Crystal; Case; Functional; Remark; Result
near-interface interstitial O atom in the SiO₂-on-GaN(1-100) stack; host: amorphous SiO₂, depth from interface 1: 0.7 Å, coordination at charge +2: 2 Ga + 1 Si, at charge -2: 1 Ga + 1 Si; HSE; "one site in one model; a metastable level; this method missed its lab check"; "transition level above valence band of GaN (0/-1) 3.11 eV; transition level below conduction band of GaN (0/-1) 0.10 eV; transition level above valence band of amorphous SiO2 (0/-1) 4.02 eV; transition level below conduction band of amorphous SiO2 (0/-1) 3.45 eV; transition level above valence band of GaN (-1/-2) 3.06 eV; transition level below conduction band of GaN (-1/-2) 0.15 eV"
near-interface interstitial H atom in the Al₂SiO₅-on-GaN(0001) stack; 2.8 Å into amorphous Al₂SiO₅ from interface 2, N face (000-1) of GaN against Al₂SiO₅, bonded to 1 O at charge +1 and to 1 Al at charge -1; HSE; "one site in one model; a metastable level; this method missed its lab check"; "transition level above valence band of GaN (0/-1) 1.50 eV; transition level below conduction band of GaN (0/-1) 1.71 eV; transition level above valence band of amorphous Al2SiO5 (0/-1) 2.41 eV; transition level below conduction band of amorphous Al2SiO5 (0/-1) 3.31 eV"